First-principles data

| compound | space group | case | theory | remark | result |
|---|---|---|---|---|---|
| monoclinic Rh4CuNiAl6 | C2/m | - | HISS | doubtful: the cells may differ in a second way, such as a distortion that only some of them made, so their differences needn't come from the stated change | density of states within about 0.4 eV of the Fermi level 0.234 states/eV per atom |
| monoclinic ordered Ta0.25Nb0.75As0.25P0.75 | Cm | - | DFT-PBEsol | doubtful: it relaxed to a cell whose proportions differ from the given one's by over 8% | density of states within about 0.4 eV of the Fermi level 0.239 states/eV per atom |
| monoclinic ordered TiPtS1.5Se2.5 | Pm | neutral S vacancy (site 1 of 3), supercell size: 24 atoms | r²SCAN+D3(BJ) | doubtful: the cell, or its vacuum, may be too small for this result | mean outward shift of the defect site's first shell of neighbours 0.335 Å; largest shift of a host atom 0.354 Å |
| monoclinic Y2IrNi(010) slab | P21/m | 6.1 Å thick layer | HISS+SOC | doubtful: it includes the strain energy of another functional's geometry | surface energy 1.5 J/m2 |